DFT results

amorphous Si3N4 with 4.3 NH2 and 4.3 NH per nm², tricarbonyl(cycloheptatriene)molybdenum adsorbed on a full inhibitor layer of acetylacetone (enol) (bound by Hacac + NH2* → C5H7O2* + NH3; 3.4 per nm²), 1.16 nm² cell by transition-state theory on optB88-vdW//r2SCAN+rVV10 (remark: not checked against measurements; one patch of a glass that a learned potential made; the slab has a lower form; with estimated vibrations) -> Arrhenius activation energy Ea,des for desorption of the intact molecule, T = 250 °C 0.69 eV, common logarithm of k_des in s⁻¹ for the molecularly adsorbed species leaving intact at 150 °C 9.7, common logarithm of k_des in s⁻¹ for the molecularly adsorbed species leaving intact at 250 °C 11.3, common logarithm of k_des in s⁻¹ for the molecularly adsorbed species leaving intact at 350 °C 12.3
amorphous SiO₂ with 4.1×10¹⁴ OH/cm², bis(cyclopentadienyl)cobalt adsorbed on a full inhibitor layer of (dimethylamino)trimethylsilane (bound by SiMe3(NMe2) + H* → SiC3H9* + C2H7N; 2.8 per nm²), less one molecule per cell,, 1.45 nm² surface unit cell by transition-state theory on rev-vdW-DF2//r2SCAN+rVV10 (remark: not checked against measurements; one patch of a glass that a learned potential made; the slab has a lower form; with estimated vibrations) -> Arrhenius activation energy Ea,des for desorption of the intact molecule, T = 250 °C 0.56 eV, common logarithm of k_des in s⁻¹ for the molecularly adsorbed species leaving intact at 150 °C 9.4, common logarithm of k_des in s⁻¹ for the molecularly adsorbed species leaving intact at 250 °C 10.8, common logarithm of k_des in s⁻¹ for the molecularly adsorbed species leaving intact at 350 °C 11.6